Computed values

[PBEsol on r²SCAN geometries] hafnium carbide (HfC) (space group Fm-3m, cubic), solute In atoms, rich limits set by the pure elements or spontaneous vacancies, ignoring other compounds (remark: the same calculation in r2SCAN missed its lab check; this route is in doubt): equilibrium activation energy for diffusion by the Hf vacancy mechanism, relative to its most stable site (Hf-rich limit) = 11.67 eV, equilibrium activation energy for diffusion by the Hf vacancy mechanism, relative to its most stable site (C-rich limit) = 10.01 eV